DFT results

crystal  symmetry  system  method  remark  result
trigonal PbHgS2  P3m1, #156  on the lattice of PbHgSe2  rVV10  -  calculated smallest valence-to-conduction band gap at the same k-point 0.427 eV
orthorhombic WNbGe2Si2  Amm2, #38  -  DFT (PBE)  -  cell volume per atom 15.1 Å3/atom
monoclinic YGaAl2N4  C2/m, #12  +1% uniaxial strain along [100]  LAK  doubtful: the cells may differ in a second way, such as a distortion that only some of them made, so their differences needn't come from the stated change  average electron effective mass 0.53 m_e
orthorhombic Ag3Cu3Sn2  Amm2, #38  -  SevenNet-0 (machine-learned potential)  -  cell volume per atom 17.0 Å3/atom
Pb2SnTiO6  Pmm2  +4.5% shear strain between [100] and [001]  DFT (PBEsol)  -  elastic strain energy 3.631 meV/atom; shearing stress (τ) 1.772 GPa
rock-salt lanthanum phosphide  Fm-3m, #225  +1.2% biaxial strain in the (001) plane  DFT (PBEsol)  -  elastic strain energy 4.287 meV/atom; half-trace of the in-plane stress tensor (compression negative) 2.212 GPa
CdMgZn2Se4  P-42m  -  DFT (PBE)  -  cell volume per atom 25.9 Å3/atom
trigonal Ru3Ir2Co  P-3m1, #164  -1.5% uniaxial strain along [0001]  DFT (PBEsol)  -  cell volume per atom 13.1 Å3/atom